Simulation summary

According to DFT-PBEsol, ScRh2Ni intermetallic (P4/mmm) has a density of states within about 0.2 eV of the Fermi energy of 1.063 states/eV per atom, a ⟨vF⟩ of 3.416 10⁵ m/s, a G_VRH of 88.46 GPa, a Hill Young's modulus EH of 230.7 GPa, a second-order elastic constant C11 of 281.3 GPa and a second-order elastic constant C12 of 145.3 GPa.
According to OFR2, Mo5Ru intermetallic (P4/mmm) (constrained to the Ta5Ru lattice) has a density of states within about 0.2 eV of the Fermi energy of 1.104 states/eV per atom.
At the DFT-PBEsol level, Ni5Ge (nickel germanide) (Cmmm) shows a density of states within about 0.2 eV of the Fermi energy of 1.245 states/eV per atom, a DOS spin polarization near EF of -26.79 %, a G_VRH of 82.90 GPa, a Hill Young's modulus EH of 221.1 GPa, a maximum atom-resolved spin moment of 0.182 μ_B and a Poisson's ratio νH in the Hill approximation of 0.334.
At the DFT-PBEsol level, Rh7Co intermetallic (Fm-3m) (remark: not the ground state) shows a density of states within about 0.2 eV of the Fermi energy of 1.351 states/eV per atom, a DOS spin polarization near EF of 4.37 %, a G_VRH of 163.6 GPa, a Hill Young's modulus EH of 410.6 GPa, a second-order elastic constant C11 of 433.6 GPa and a second-order elastic constant C12 of 201.3 GPa.
At the DFT (LDA) level, HfAu6Ga intermetallic (P4/mmm) shows a density of states within about 0.2 eV of the Fermi energy of 0.413 states/eV per atom.
According to r²SCAN-L, MgY3C (magnesium yttrium carbide) (Pm-3m) (under uniaxial strain of +3% in the [110] direction, other dimensions fixed) has a density of states within about 0.2 eV of the Fermi energy of 1.257 states/eV per atom, a strain-induced change in total energy of 7.536 meV per atom and an applied uniaxial stress (σ > 0 for tension) of 3.571 GPa.
According to DFT (r2SCAN), CrB-type YGe (+1.2% [010]/[100] shear strain) has a density of states within about 0.2 eV of the Fermi energy of 0.456 states/eV per atom, a ⟨vF⟩ of 4.969 10⁵ m/s, a strain-induced change in total energy of 0.565 meV per atom and a shearing stress (τ) of 0.659 GPa.
According to WC, L12 FeCu3 (Pm-3m) (remark: not the ground state) has a density of states within about 0.2 eV of the Fermi energy of 1.595 states/eV per atom, a ⟨vF⟩ of 1.532 10⁵ m/s, a DOS spin polarization near EF of -85.71 % and a maximum atom-resolved spin moment of 2.603 μ_B.
At the hybrid DFT (HSE06) level, IrPdCuAl intermetallic (F-43m) (uniaxial [110] strain of +0.5%) shows a density of states within about 0.2 eV of the Fermi energy of 0.271 states/eV per atom, a ⟨vF⟩ of 7.383 10⁵ m/s, a strain-induced change in total energy of 0.251 meV per atom and an applied uniaxial stress (σ > 0 for tension) of 1.156 GPa.
At the M06-SX level, ZrPt2S2Te4 (P3m1) (at 0.5 GPa) shows a density of states within about 0.2 eV of the Fermi energy of 0.160 states/eV per atom.
According to WC, ZrRuAuZn intermetallic (Pmmm) has a density of states within about 0.2 eV of the Fermi energy of 0.548 states/eV per atom and a ⟨vF⟩ of 4.222 10⁵ m/s.
At the MS-PBEl level, Pt3SeS3Te2 (P3m1) (-1.2% biaxial strain in the (0001) plane) shows a density of states within about 0.2 eV of the Fermi energy of 0.264 states/eV per atom.